Simulation summary

According to MEAM (force field), Mn2Fe9Co (P-6m2, hexagonal) (uniaxial [0001] strain of -4.5%, laterally clamped) has an E_strain of 23.18 meV atom⁻¹ and a uniaxial stress σ (positive in tension) of -14.81 GPa.